First-principles data

Task: estimate the r2SCAN result for the (10-10) C14 Fe₂Hf surface in #194 (8.4 Å slab).
Answer: D(E) averaged from about 0.2 eV below to about 0.2 eV above EF 0.752 states/eV per atom, spin polarisation in the vicinity of the Fermi level -29.25 % and maximum site-projected spin moment 2.985 μB

Q: What does HISS give for a (100)-oriented surface of tetragonal Mg₂Ag₂In intermetallic in #127 (7.5 Å slab) (remark: doubtful: it includes the strain energy of another functional's geometry)?
A: The γ_surf is 0.86 J/m^2.

Q: What does r2SCAN give for a tin substitutional on tantalum (6-fold site) in hexagonal zirconium tantalum carbide (ZrTa₄C₃) in #194 (with 4.17% tin)?
A: The lattice constant a is 3.143 Å, the lattice parameter c is 25.77 Å, the average distance from the dopant site to its 6 nearest neighbors is 2.273 Å and the volumetric strain based on volume per atom is 0.570 %.

Task: estimate the PBEsol result for a (100)-oriented surface of tetragonal PdAu₄Ag₄ intermetallic in #139 (8.6 Å slab).
Answer: γ_surf 1.35 J/m^2

Q: What does PBEsol give for a (110)-oriented surface of tetragonal indium gallium telluride (In₂GaTe₃) in #139 (12.1 Å slab)?
A: The γ_surf is 0.22 J/m^2.

Task: estimate the r2SCAN result for Bi substituting for Se (next to 4 Cd) in Cd3ZnS2Se2 in P3m1 (1 in 8) (remark: doubtful: the moment doesn't fit the electron count, so bands are partly filled on this k-mesh).
Answer: M_tot per cell 0.780 μB and maximum site-projected spin moment 0.251 μB

Task: estimate the PBEsol result for trigonal ordered NaSe₀.₇₅S₀.₂₅ in #156 (remark: doubtful).
Answer: mean high-frequency relative permittivity 5.962 and direction-averaged n(0) 2.442

Q: What does r2SCAN give for tetragonal calcium zinc indium nitride (Ca₃ZnIn₄N₄) in #107?
A: The average volume per atom is 17.6 Å3/atom.

Q: What does HSEsol give for an atomically thin sheet of hexagonal niobium telluride (NbTe₂) in #187 (3L)?
A: The D(E) averaged from about 0.2 eV below to about 0.2 eV above EF is 0.785 states/eV per atom.

Q: What does PBEsol give for a (010)-oriented film of SrLa₅Ag₆ intermetallic (approximately 8 Å thick, {110} in cubic notation, with copper replacing the outermost silver)?
A: The D(E) averaged from about 0.2 eV below to about 0.2 eV above EF is 1.096 states/eV per atom.

Task: estimate the r2SCAN+rVV10 result for a (100)-oriented surface of orthorhombic vanadium gold sulfide (V₂AuS₄) in #44 (6.3 Å slab).
Answer: calculated energy band gap 0.00 eV

Task: estimate the r2SCAN result for the (010) monoclinic ordered GaP₀.₅Sb₀.₅ surface in #8 (6.1 Å slab).
Answer: VBM depth below vacuum 5.21 eV